With HSE, we obtain for Ca2Cu2Cr2TeS5 in Pm (remark: doubtful) a me* of 0.68 m₀.
Calculations on K2Cs4SbP in P-6m2 (-1% uniaxial strain along [0001]) with HSE (remark: doubtful) yield a harmonic average of the effective mass of holes over crystal directions of 1.350 m₀.